{"compound": "auricupride (Cu3Au)", "method": "vdW-DF2", "remark": "doubtful", "average Fermi velocity [10⁵ m/s]": 9.238}